Computed values

compound  case  method  remark  result
low-density non-crystalline InGaZnO4 (mass density 5.53 g/cm³)  O atom (bonded to 2 In and 2 Zn at 1.96 to 2.30 Å), pristine structure from quench run 7  LAK on r2SCAN geometries  such values missed their lab check; a learned potential made the glass  ¹⁷O C_Q -2.01 MHz
amorphous oxide with a metal composition of In:Ga:Zn = 4:2:3  O atom (bonded to 1 In, 1 Ga and 2 Zn; 3.47 Å from the defect) at interstitial H (charge -1; as a hydroxyl; nearest metals Zn at 2.3 Å, Zn at 2.3 Å, Zn at 2.5 Å, In at 2.7 Å and In at 3.1 Å)  DFT-r2SCAN  such values missed their lab check; a learned potential made the glass; it may ionize in a larger cell; metals trap two of the electrons, and in HSE06 such forms are almost never as stable as charge +1  ¹⁷O C_Q -2.77 MHz; asymmetry parameter of the nuclear quadrupole interaction 0.86